formula & symmetry & method & electronic density of states at the Fermi level N(E_F) [per eV per atom] \\
\hline
Ga₂Ni₄Y₂La & C2/m & r2SCAN & 0.67 \\
Hg₃Eu & P6₃/mmc & r2SCAN & 0.57 \\
Au₄PtPd₄ & I4/mmm & r2SCAN & 0.54 \\
Zn₂AgBa₃ & P4/mmm & r2SCAN & 1.02 \\
InRh₅Fe₄ & P4/mmm & r2SCAN & 0.53 \\
Pt₂CoCr & P4/mmm & r2SCAN & 0.59 \\
Ru₆ScY₅ & Immm & r2SCAN & 0.64 \\
V₃Ta₂C₄ & C2/m & r2SCAN & 0.41 \\
Nb4MoSn2Si & I4/mcm & r2SCAN & 0.65 \\
MgPt4 & Imma & r2SCAN & 0.62 \\
Ga₃ZnY₃Ge₂ & P6̄2m & r2SCAN & 0.31 \\
CrBaS₂ & P4/nmm & r2SCAN & 0.088 \\
YNbGe & P4/nmm & r2SCAN & 0.32 \\
Ti₂Sr₃O₆ & Immm & r2SCAN+U & 0.12 \\
Ir₃Rh₃Ti₂ & Pmmm & r2SCAN & 0.70 \\
Al₅Zn₆Ag & C2/m & r2SCAN & 0.27 \\